PBE predicts that Ni5Al3 [Cmmm] has an average volume per atom of 11.7 Å³/atom.